We ran HSE06-D3(BJ)//r2SCAN+rVV10 on the etch step HF(g) → F (on 1 Ti) + H (on 1 O) (HF splitting its H-F bond, starting over Ti and O) on pristine tetragonal SrTiO3(001) with TiO2 termination (periodic surface cell, 1.21 nm² in area) (remark: not checked against measurements) and found that its ΔE_rxn (separated reactants → product) is -1.97 eV.
When the model's only O atom bonded to two Ga and two Hf in the amorphous HfO2 in a stack of amorphous HfO2 film on amorphous InGa3Zn2O8 is calculated with PBEsol on HSE06 geometries (remark: atoms' shifts narrowly missed their lab check; one small model of the interface; includes this model's interface dipole), the O 1s binding energy shift in the initial-state approximation, relative to the average binding energy in the interior of the amorphous InGa3Zn2O8 is -0.32 eV.